First-principles data

Crystal; Symmetry; System; Functional; Remark; Result
amorphous InGaZnO4 (cooled at 3 K/ps); -; "O atom (neighbours Ga at 1.85 Å (which has 3 O), Ga at 1.90 Å (5 O), Zn at 1.98 Å (5 O); 3.13 Å from the defect) at an O vacancy (charge +1; the missing O was bonded to 1 In, 1 Ga and 2 Zn; nearest metals Ga at 1.8 Å, Zn at 2.1 Å, Zn at 2.5 Å, In at 2.6 Å and Ga at 3.5 Å)"; r2SCAN; "not checked against measurements; a learned potential made the glass; it may ionize in a larger cell; this form is never the stable one in HSE06"; "¹⁷O a_iso -53.5 MHz; smallest-magnitude ¹⁷O A-tensor principal component -43.4 MHz; intermediate-magnitude ¹⁷O A-tensor principal component -43.6 MHz; ¹⁷O hyperfine coupling Azz (largest-magnitude principal value) -73.5 MHz"
In-Ga-Zn oxide (amorphous, 2:1:2 metal atomic ratio); -; Zn atom (bonded to 5 O at 2.00 to 2.33 Å), undefected host, quenched structure no. 4; r2SCAN; "such values missed their lab check; a learned potential made the glass"; "C_Q (e²qQ/h) of ⁶⁷Zn -18.6 MHz; asymmetry ηQ of the quadrupole coupling tensor 0.34"
monoclinic HfO2; P21/c; vanadium (V, which isn't a vacancy) on Hf's site, net spin 1 μB at charge 0 and 2 μB at charge -1; DD-r2SCAN; such barriers missed their lab check, and real ones can be far lower; activation barrier for capture of an electron at charge 0, Marcus model 1.62 eV
surface reaction CH3C(CH)CHC(CH)CH3_ads → CH3C(C)CHC(CH)CH3_ads + H_ads on single-crystal Ru(10-15); -; -; rev-vdW-DF2; this method missed its lab check; Ea from the adsorbed reactant 0.25 eV